Simulation summary

formula & symmetry & case & measured & functional & remark & result \\
\hline
wurtzite AlN & P63mc & interstitial K, in the lowest form on its migration path & - & GGA-PBEsol & depends on the cell's size; a rival form or path lies close; not checked against measurements & charge-state +1 relaxation volume, Fermi level pinned to the valence band edge 19.2 Å3; trace of the relaxation volume tensor for q = +1, EF at the CBM 25.8 Å3 \\
reaction cod* + O* → cyclo[CH2CH2CHCHCH2CHCHCH]* + OH* on Rh(211) & - & cod: 1,5-cyclooctadiene & - & RPBE//rev-vdW-DF2 & not checked against measurements & reaction energy for separately adsorbed reactants and products -0.28 eV \\
H2O(ads) on clean Al(111) & - & coverage 0.91 per nm², intact & - & r2SCAN+rVV10 & this method missed its lab check & adsorption energy E_ads (negative = exothermic) -0.42 eV \\
B segregated at the Σ3 (112)[1-10] symmetric tilt grain boundary in fcc Ir & - & substituting on the most open Ir site, one solute atom per 0.72 nm² & - & r²SCAN & this method missed its lab check; the solute relaxes over 1 Å off that site & solute trapping energy relative to an interstitial site in bulk Ir, negative if trapped -0.12 eV \\
wurtzite GaN & P63mc & Be on Ga's site next to a vacancy of Ga, in the lowest form on its migration path & - & HSE & the pair may not be bound; a rival form or path lies close; not checked against measurements & charge-state -4 relaxation volume, Fermi level pinned to the valence band edge -0.3 Å3; trace of the relaxation volume tensor for q = -4, EF at the CBM -24.7 Å3 \\
gas-phase dissociative electron attachment e⁻ + Al(vinyl)Cl → Al(vinyl)⁻ + Cl & - & - & - & ωB97M-V//ωB97X-D3(BJ) & not checked against measurements & thermodynamic energy threshold E_thr at 0 K 3.47 eV \\
an isolated pair of neutral S and Ar atoms & - & lowest electronic state found, relative to the separate atoms & - & scalar-relativistic CCSD(T) & not checked against measurements; less sure, as one determinant describes the pair poorly & interaction potential at an internuclear distance of 0.15 Å 10228.1 eV; interaction potential at an internuclear distance of 0.2 Å 5876.1 eV; interaction potential at an internuclear distance of 0.25 Å 3718.0 eV \\
Ca5Si3 & I4/mcm & - & a = 7.64 Å (Cr5B3 type, single crystal) & r²SCAN & the structure isn't fully relaxed & cell length a 7.642 angstrom; c-axis lattice parameter 14.754 angstrom \\
amorphous In-Ga-Zn oxide (In:Ga:Zn = 3:1:1) & - & O atom (bonded to 3 In and 1 Ga; 3.78 Å from the defect) at interstitial H (charge +1; as a hydroxyl; nearest metals In at 2.5 Å, Ga at 2.6 Å, In at 2.7 Å, In at 2.7 Å and In at 2.8 Å) & - & LAK on r2SCAN geometries & such values missed their lab check; a learned potential made the glass & ¹⁷O NMR quadrupolar coupling parameter C_Q -1.29 MHz \\
fluorine adatom on amorphous SiO2 with a surface OH density of 4.1 per nm² & - & coverage 0.69 per nm² & - & r2SCAN+rVV10 & one small patch, and a learned potential made the glass; the surface is metastable, as it has a lower form; a bond of the surface opens & net Bader charge of the adsorbate -0.87 e; E_vac(after adsorption) − E_vac(before adsorption) -0.42 eV; modulus of the adsorbate's Hirshfeld-projected spin magnetic moment 0.00 μ_B \\
otherwise H-covered 4H-SiC(000-1) with bilayer steps & - & reaction NH2* → NH* + H* (decomposition of an adsorbed fragment; the group's H moves to a surface Si atom that is two bonds from its site) at two neighbouring atoms of a step's edge (Si-NH2 and bare Si), 2.62 nm² cell & - & HSE06-D3(BJ)//r2SCAN+rVV10 with a ωB97M-V cluster correction & not checked against measurements & net energy change on reaction, ΔE 0.86 eV \\
amorphous InGaZnO4 of low density (5.24 g/cm³) & - & O atom (bonded to 1 In and 2 Ga; to 2 In and 2 Ga without the defect; 3.15 Å from the defect) at an O vacancy (charge +2; the missing O was bonded to 2 In and 2 Zn; nearest metals Zn at 2.3 Å, In at 2.5 Å, Zn at 3.1 Å, Ga at 3.3 Å and In at 3.3 Å) & - & HSE06 on r2SCAN geometries & such values missed their lab check; a learned potential made the glass & ¹⁷O NMR quadrupolar coupling parameter C_Q 3.29 MHz \\
the gas-phase reaction InCl3(NMe3) → InCl3 + NMe3 & - & - & - & a collision-limit estimate on ωB97M(2)//PBE0-D3(BJ) & not checked against measurements & upper-bound log10 k(p→∞) at 200 °C, with k in s⁻¹ 1.5; upper-bound log10 k(p→∞) at 300 °C, with k in s⁻¹ 4.5; upper-bound log10 k(p→∞) at 400 °C, with k in s⁻¹ 6.6 \\
AlN in the sodium chloride structure with Hf occupying 8.33% of the cation positions and C occupying 8.33% of the anion positions & - & stress-free, one quasi-random Al44Hf4C4N44 cell & - & GGA-PBEsol & the same calculation in r2SCAN+rVV10 missed its lab check & energy difference from the wurtzite phase, E − E_wurtzite 201.2 meV per formula unit \\
gas-phase dissociation SnF4(NMe3)⁺ (in loosely held pieces) → SnF4⁺ + NMe3 & - & - & - & ωB97M-V//ωB97X-D3(BJ) & not checked against measurements & ΔE_diss(0 K) 6.53 eV \\
monoclinic HfO2(001) hydroxylated to 7.6 bridged OH groups/nm² & - & - & - & r2SCAN ΔSCF on r2SCAN+rVV10 geometries & its lab check passed, but had no case like this; its calibration, in a metal, may not carry over & binding energy Eb of the 4f7/2 level of interior hafnium approximately 5 Å deep (with respect to the vacuum level, aligned to one measured peak) 21.39 eV \\
an O vacancy in amorphous In-Ga-Zn oxide (In:Ga:Zn = 4:2:3) & - & mean over sites, Fermi level at the conduction band minimum, against ½O2 & - & HISS & a learned potential made the glass; not checked against measurements & formation energy in charge state +2 4.06 eV \\
gas-phase ion-pair formation e⁻ + SiMe(OEt) → SiMe⁺ + OEt⁻ + e⁻ & - & - & - & B2GP-PLYP-D3(BJ)//ωB97X-D3(BJ) & not checked against measurements & thermodynamic energy threshold E_thr at 0 K 10.05 eV \\
HCOOH(ads) on a-Al2O3, OH site density 7.2 /nm² & - & coverage 0.90 per nm², intact & - & r2SCAN+rVV10 & one small patch, and a learned potential made the glass; the surface is metastable, as it has a lower form; at best metastable, as a reacted form is lower in r2SCAN+rVV10 & E_def,surf 0.49 eV; adsorbate contribution to the deformation energy 0.21 eV; interaction energy between the deformed adsorbate and the deformed surface -1.99 eV; ΔEc,nl on adsorption (nonlocal dispersion term) -0.19 eV; zero-point vibrational energy difference upon adsorption 0.06 eV; harmonic wavenumber of the highest-frequency adsorbate mode 3093 cm-1 \\
near-interface Si dangling bond (three Si–C back bonds) in polar-face 4H-SiC/SiO2 after Cl addition & - & 0.8 Å into the 4H-SiC from interface 1, the Si face, (0001), of 4H-SiC against SiO2 & - & HSE & one site in one model & net spin moment of the cell at charge 0 0.00 μ_B; Cl–Si bond length, the shortest bond of the Cl atom, in charge state 0 2.056 angstrom; IAO partial charge on Cl (charge state 0) -0.22 e \\
on-surface decomposition Hf(N(CH3)2)* → Hf* + N(CH3)2* over Hf/N-terminated HfN(100) & - & - & - & optB88-vdW//rev-vdW-DF2 & the same calculation in rev-vdW-DF2 missed its lab check; the program warned about an electronic state & energy barrier for the surface reaction from the adsorbed initial state 1.19 eV \\
perovskite polymorph of CaHfO3 & - & stress-free, space group Pnma, pseudocubic axes a ≤ b ≤ c & - & GGA-PBEsol & the same calculation in PBEsol on the r2SCAN+rVV10 structure missed its lab check & optical dielectric constant ε_opt (E ∥ a) 4.39; ε^∞_bb 4.46; optical-frequency dielectric constant for E ∥ c 4.46 \\
interstitial O near the interface of SiO2 on Si3N4 & - & 0.5 Å into the amorphous Si3N4 from interface 1, bonded to 2 Si at charge +1, bonded to 2 Si at charge -2 & - & r²SCAN & one site in one model; the defect moves or rebonds away from this site; its depth differs with its charge; the same calculation in HSE06 missed its lab check & Hubbard U of the defect level, U_eff, with q = 0 as the middle charge state 0.96 eV; Hubbard U of the defect level, U_eff, with q = -1 as the middle charge state 0.56 eV \\
clean Si(001)-(2×1) surface & - & band of the antisymmetric Ge-H stretch of GeH2 bonded to Ge (one mode per cell) at the reacting site after the step Ge2H6(g) → Ge2H5* + H* (at neighbouring atoms of two dimers in one row (bare Si and bare Si)), 2.4 nm² cell & - & rev-vdW-DF2 & the product may have lower forms & mean length of the bonds involved in the stretch 1.539 angstrom \\
CH3CHC adsorption on Ni-terminated δ-Ni2Si(100), axes ordered b < a < c & - & - & - & rev-vdW-DF2 & - & net Bader charge of the adsorbate -0.92 e; change in work function due to adsorption of one adsorbate per 1.05 nm² -0.42 eV; highest adsorbate normal-mode frequency (harmonic approximation) 3019 cm-1 \\
nitrided SiO2 on Si(110) & - & O atom (bonded to 2 Si at 1.60 to 1.66 Å with an angle of 158°; 3.2 Å from the defect's centre; 0.7 Å into the amorphous SiO2 from the interface) at a Si dangling bond (backed by three Si, a centre of the Pb family) (charge -1; 0.4 Å into the Si from the interface) in a stack & - & HSE06 ΔSCF & atoms' shifts narrowly missed their lab check; one small model of the interface & ΔBE(O 1s) vs. the interior mean of defect-free amorphous SiO2 -1.47 eV \\
amorphous ternary oxide containing indium and gallium in a mole ratio of 2 to 1 & - & In atom (bonded to 6 O; 3.72 Å from the defect) at an O vacancy (charge 0; the missing O was bonded to 1 In and 2 Ga; nearest metals Ga at 2.0 Å, In at 2.1 Å, Ga at 2.3 Å, In at 2.4 Å and In at 3.2 Å) & - & HSE06 on r2SCAN geometries & such values missed their lab check, which had only other elements; a learned potential made the glass & ¹¹⁵In C_Q -382 MHz \\
thermal ALD of CoSi2 on Si-terminated CoSi2(111) from Co(iPr-amd)2, then SiH4, then H2 & - & doses: 10 Pa for 2 s then 100 Pa for 10 s then 100 Pa for 10 s, with 5 s purges, iPr-amd: N,N'-diisopropylacetamidinate & - & a mean-field microkinetic model on optB88-vdW//rev-vdW-DF2 (worse than guessing on published processes) & this model missed its lab check; growth from the precursor alone may be false; the precursor already loosens a ligand as it lands; the model has no sink for the precursor's carbon, so any that stays limits growth; saturation is unsure, as dense layers rebuild the surface; no growth of CoSi2, with solid SiC favoured; that may be false, as this functional puts deposition too far uphill; not yet steady & net Co atom uptake per ALD cycle at 100 °C 0.00 atoms/nm²; net Si atom uptake per ALD cycle at 100 °C 0.0098 atoms/nm² \\
splitting of surface-bound MoO2(NH)Cl into surface-bound MoO2(NH) and one chlorine adatom on the (001) face of beta-Mo2N terminated by molybdenum and nitrogen & - & - & - & rev-vdW-DF2 & the program warned about an electronic state & Mo-Cl bond length in the transition state (breaking bond) 3.35 angstrom; magnitude of the TS imaginary frequency with the slab atoms held fixed 79 cm-1; transition-state net Bader charge of the adsorbate -1.83 e; ZPE correction to Ea,fwd -0.02 eV \\
Ti–Ru pair (neutral atoms, isolated) & - & lowest electronic state found, relative to the separate atoms & - & scalar-relativistic ωB97M-V & not checked against measurements & interaction potential at an internuclear distance of 1.2 Å 30.29 eV; interaction potential at an internuclear distance of 1.3 Å 14.94 eV; interaction potential at an internuclear distance of 1.4 Å 5.824 eV; interaction potential at an internuclear distance of 1.5 Å 0.670 eV; interaction potential at an internuclear distance of 1.6 Å -2.017 eV \\
S on the Ni site at the (110) twin boundary in MnP-type NiSi & - & one solute atom per 0.68 nm² & - & RPBE & not checked against measurements & min E_seg vs. substitutional solute in bulk NiSi (E_seg < 0: segregation favored) -0.50 eV \\
clean Co(0001) surface & - & surface Co atom (bonded to 9 Co, and to F of the adsorbate; 0.1 Å above the adsorbate-free surface's top heavy atom; one of 4 alike) beside reacted F2 (split into 2 × F (on Co)), coverage 1.19 per nm² & - & r2SCAN on r2SCAN+rVV10 geometries & other products may be lower & ground-state partial charge on Co from Bader analysis 0.20 e; Q_Bader of Co (final state, incl. core-hole charge) 0.06 e; spin magnetic moment localised on the cobalt site in the ground state (GS) 1.95 μ_B; μ_spin(Co) with the core hole 0.61 μ_B \\